Calculated properties

With PET-OMat-S (machine-learned potential), we obtain for Fe3Co3Pb2C2 in P-4m2, no. 115 a V/N of 12 Å³ per atom. With GGA-PBE, we obtain for PdNiSi2 in P21 (-0.5% biaxial strain in the (010) plane) a V/N of 13 Å³ per atom. With SevenNet-l3i5 (machine-learned potential), we obtain for Nb5P6 in P63/mcm a V/N of 17 Å³ per atom. With revTPSS, we obtain for ZrBeSi in P63/mmc, no. 194 ((10-10) in-plane biaxial strain of +1.5%) a V/N of 15 Å³ per atom. Calculations on CoCuAl2 in P4/mmm with MACE-MPA-0 (machine-learned potential) yield a V/N of 12 Å³ per atom. With PBE+U, we obtain for CsVRe2O8 in P-3m1 a V/N of 21 Å³ per atom. With GGA-PBEsol, we obtain for AuCrO2 in R-3m, no. 166 (remark: not the ground state) a V/N of 12 Å³ per atom. With optB88-vdW, we obtain for AuTl3 in Pm-3n, no. 223 a V/N of 28 Å³ per atom. Calculations on Mg2CdZnS4 in P4/mmm with SevenNet-l3i5 (machine-learned potential) yield a V/N of 19 Å³ per atom. With GFN1-xTB (tight binding), we obtain for Al4As3P in P3m1, no. 156 a V/N of 22 Å³ per atom. With GGA-PBE, we obtain for SrFe9Ge4 in I4/mcm, no. 140 a V/N of 14 Å³ per atom. With GGA-PBE, we obtain for MgSe in R3m, no. 160 a V/N of 27 Å³ per atom. With GGA-PBEsol, we obtain for Fe4PtNi5 in P2/m (-4.5% biaxial strain in the (100) plane) a V/N of 11 Å³ per atom. With GGA-PBEsol, we obtain for TlBiSe2 in R-3m a V/N of 29 Å³ per atom. Calculations on Ta3WMo4N4 in P4mm, no. 99 with PET-MAD-S 1.6 (machine-learned potential) yield a V/N of 12 Å³ per atom. With MEAM (force field), we obtain for Fe2Ni5 in C2/m, no. 12 ((001) in-plane biaxial strain of +4.5%) a V/N of 12 Å³ per atom.